DFT results

1. La₂NiGa₃ (space group Cm): DFT-r2SCAN resistivity–mean free path product along the worst axis 23.1 ×10⁻¹⁶ Ω m²